DFT-r2SCAN predicts that tetragonal CuPt11O16 (space group P-42m) has a density of 11.84 g/cm3, a signed distance to the hull of all other phases (positive above) of 22 meV/atom, a cohesion energy of 4.57 eV atom⁻¹ and a DOS at E_F of 0.57 per eV per atom.
DFT-r2SCAN gives triclinic EuSiB2O6 (space group P1) a density of 4.82 g/cm3, a signed distance to the hull of all other phases (positive above) of 65 meV/atom and a cohesion energy of 6.51 eV atom⁻¹.
r2SCAN+rVV10 gives orthorhombic TlBiCdTe3 (space group Cmcm) a density of 7.63 g/cm3, a signed distance to the hull of all other phases (positive above) of 35 meV/atom and a cohesion energy of 2.66 eV atom⁻¹.
DFT-PBE gives double perovskite Ba2CuWO6 a density of 7.39 g/cm3, a signed distance to the hull of all other phases (positive above) of 43 meV/atom, a cohesion energy of 5.68 eV atom⁻¹ and a DOS at E_F of 0.08 per eV per atom.
DFT-r2SCAN gives orthorhombic RaYMn2O6 (space group Pmc21) a density of 7.32 g/cm3, a signed distance to the hull of all other phases (positive above) of 111 meV/atom, a cohesion energy of 5.60 eV atom⁻¹ and a DOS at E_F of 0.12 per eV per atom.
r2SCAN+D4 predicts that monoclinic Al2TaO5F (space group C2/m) has a density of 5.20 g/cm3.
DFT-r2SCAN predicts that hexagonal TiCu4Be (space group P63mc) has a density of 7.33 g/cm3, a signed distance to the hull of all other phases (positive above) of 38 meV/atom, a cohesion energy of 4.10 eV atom⁻¹ and a DOS at E_F of 0.34 per eV per atom.
r2SCAN+U predicts that monoclinic YBi3Fe4O12 (space group Pm) has a density of 6.80 g/cm3 and a signed distance to the hull of all other phases (positive above) of 38 meV/atom.
DFT-r2SCAN predicts that hexagonal GdIr6B3 (space group P-6) has a density of 16.66 g/cm3, a signed distance to the hull of all other phases (positive above) of 69 meV/atom, a cohesion energy of 6.96 eV atom⁻¹ and a DOS at E_F of 0.33 per eV per atom.
DFT-r2SCAN gives LiEu3N2 (space group R-3m) a density of 6.06 g/cm3, a signed distance to the hull of all other phases (positive above) of -1 meV/atom, a cohesion energy of 3.82 eV atom⁻¹ and a DOS at E_F of 0.93 per eV per atom.
DFT-PBE gives Hg2Ti5O12 (space group P-4) a density of 1.54 g/cm3, a signed distance to the hull of all other phases (positive above) of 70 meV/atom and a cohesion energy of 5.79 eV atom⁻¹.
DFT-r2SCAN gives hexagonal ScPtGa (space group P-62m) a density of 9.94 g/cm3, a cohesion energy of 5.33 eV atom⁻¹ and a DOS at E_F of 0.69 per eV per atom.
DFT-r2SCAN gives monoclinic Sr2NbMoO6 (space group P21/c) a density of 5.89 g/cm3, a signed distance to the hull of all other phases (positive above) of 1 meV/atom and a cohesion energy of 6.19 eV atom⁻¹.
DFT-r2SCAN gives trigonal RbCrMo2O8 (space group P-3) a density of 3.77 g/cm3, a signed distance to the hull of all other phases (positive above) of -23 meV/atom and a cohesion energy of 5.44 eV atom⁻¹.
DFT-r2SCAN predicts that crednerite CuMnO2 has a density of 5.46 g/cm3 and a cohesion energy of 4.72 eV atom⁻¹. In the lab, it shows a density of 5.3 g/cm³ (crednerite).
r2SCAN+rVV10 predicts that KGd2CuSe4 (space group Cmcm) has a density of 5.92 g/cm3, a signed distance to the hull of all other phases (positive above) of -18 meV/atom and a cohesion energy of 4.80 eV atom⁻¹.
r2SCAN+D4 gives XeO3 (space group Pnma) a density of 4.09 g/cm3 and a signed distance to the hull of all other phases (positive above) of 1098 meV/atom. When XeO3 (orthorhombic, P212121) is measured, the density is 4.55 g/cm³ (298 K).
DFT-r2SCAN gives orthorhombic Cs2CuO2 (space group Imma) a density of 5.53 g/cm3, a signed distance to the hull of all other phases (positive above) of 166 meV/atom and a cohesion energy of 3.19 eV atom⁻¹.
DFT-PBE gives tetragonal YPt4Si2 (space group P42/mnm) a density of 13.12 g/cm3, a cohesion energy of 6.01 eV atom⁻¹ and a DOS at E_F of 0.49 per eV per atom.
DFT-PBE gives hexagonal Sr5Sb3Cl (space group P63/mcm) a density of 4.63 g/cm3, a signed distance to the hull of all other phases (positive above) of -67 meV/atom and a cohesion energy of 3.30 eV atom⁻¹.
r2SCAN+U gives trigonal K4CoMo4O15 (space group P-3) a density of 3.72 g/cm3 and a signed distance to the hull of all other phases (positive above) of -3 meV/atom.
r2SCAN+rVV10 predicts that Mn5Ge3O12 (space group R3) has a density of 5.56 g/cm3, a signed distance to the hull of all other phases (positive above) of 11 meV/atom and a cohesion energy of 5.18 eV atom⁻¹.
DFT-r2SCAN predicts that tetragonal CrFeCo2 (space group P4/mmm) has a density of 8.21 g/cm3, a cohesion energy of 4.31 eV atom⁻¹ and a DOS at E_F of 0.678 per eV per atom.
DFT-r2SCAN gives triclinic silver orthovanadate (space group P1) (NM calculation) a density of 6.03 g/cm3 and a cohesion energy of 4.29 eV atom⁻¹.
LAK predicts that hexagonal NaSrP (space group P63/mmc) has a density of 3.11 g/cm3 and a signed distance to the hull of all other phases (positive above) of 77 meV/atom.
DFT-r2SCAN gives rocksalt sodium hydride a density of 1.45 g/cm3, a signed distance to the hull of all other phases (positive above) of -288 meV/atom and a cohesion energy of 1.99 eV atom⁻¹. Experimentally, it has a density of 1.396 g/cm³ (rock-salt) and a cohesive energy of 1.98 eV per atom.
DFT-r2SCAN gives orthorhombic La2NiO3F2 (space group Cccm) a density of 6.64 g/cm3, a signed distance to the hull of all other phases (positive above) of 108 meV/atom and a cohesion energy of 6.15 eV atom⁻¹.
DFT-r2SCAN predicts that cubic Ar2AgVF6 (space group Fm-3m) has a density of 3.64 g/cm3, a signed distance to the hull of all other phases (positive above) of 34 meV/atom and a cohesion energy of 3.30 eV atom⁻¹.
r2SCAN+U gives rhombohedral NiV(BO3)2 (space group R-3) a density of 4.31 g/cm3.
r2SCAN+rVV10 gives monoclinic PdAl2Cl8 (space group P21/c) a density of 2.51 g/cm3, a signed distance to the hull of all other phases (positive above) of 48 meV/atom and a cohesion energy of 3.54 eV atom⁻¹. In experiments on it, the density is 2.35 g/cm³ (directly measured density).
r2SCAN+rVV10 gives monoclinic VNBr2 (space group C2/m) a density of 4.11 g/cm3.
DFT-r2SCAN predicts that monoclinic ThHfO4 (space group C2/c) has a density of 9.69 g/cm3, a signed distance to the hull of all other phases (positive above) of 55 meV/atom and a cohesion energy of 7.89 eV atom⁻¹.